hexagonal Sc6PtSe2 (space group P-62m, #189) by PET-OMAD-S (machine-learned potential) => formation energy per atom -1.02 eV/atom
triclinic Rb2Li2ZrS4 (space group P1, #1) by mBEEF (remark: doubtful: it includes the strain energy of another functional's geometry) => formation energy per atom -1.51 eV/atom
orthorhombic RuAgCo (space group Pmm2, #25) by r2SCAN-L (remark: doubtful: it includes the strain energy of another functional's geometry) => formation energy per atom 0.43 eV/atom
monoclinic Nb4Ru5Ag (space group C2/m, #12) by r2SCAN+rVV10 => formation energy per atom -0.14 eV/atom
monoclinic HfZr2TiN4 (space group C2, #5) by r²SCAN => formation energy per atom -1.90 eV/atom
SnGePb4 (space group P-3m1) by HSE06 (remark: doubtful: it includes the strain energy of another functional's geometry) => formation energy per atom 0.24 eV/atom
rhombohedral VHg (space group R-3m, #166) by PBEsol (remark: not the ground state) => formation energy per atom 0.43 eV/atom
trigonal InGaSb2 (space group P3m1, #156) by LDA => formation energy per atom -0.09 eV/atom
orthorhombic Sn5C (space group Fmmm, #69) by optB88-vdW (remark: doubtful: it includes the strain energy of another functional's geometry) => formation energy per atom 0.71 eV/atom
orthorhombic IrSBr (space group Pmmn, #59) by rVV10 => formation energy per atom -0.48 eV/atom
trigonal MgHg4Zn3Te8 (space group P3m1, #156) by HSE06 => formation energy per atom -0.48 eV/atom
Mn7Co (space group I4/mmm) by SevenNet-0 (machine-learned potential) => formation energy per atom -0.01 eV/atom
monoclinic MnCoPd2 (space group C2/m, #12) by PBEsol => formation energy per atom 0.08 eV/atom
trigonal Cd4Sn2STe5 (space group P3m1, #156) by optB88-vdW (remark: doubtful: it includes the strain energy of another functional's geometry) => formation energy per atom -0.33 eV/atom
Sc4TaCd5 (space group P4/mmm) by HSE06 => formation energy per atom -0.13 eV/atom
tetragonal Li2SrSnSe4 (space group I-42m, #121) by WC => formation energy per atom -1.21 eV/atom